PET-OMat-S+D3(BJ) (machine-learned potential) gives cubic GaAs a formation energy from the elements of -0.29 eV per atom. As measured, it has a formation enthalpy of -17.7 kcal/mol (298 K).

DFT (LDA) gives ordered Si₀.₅Ge₀.₁₂₅Sn₀.₃₇₅ (R3m) a formation energy from the elements of 0.14 eV per atom.

PBE+D3(BJ) gives a sheet of delta-GaSe (P63mc) (1 layer) a formation energy from the elements of -0.50 eV per atom.

DFT (LDA) predicts that Zr₃CN (R3c) (remark: doubtful: it includes the strain energy of another functional's geometry) has a formation energy from the elements of -1.22 eV per atom.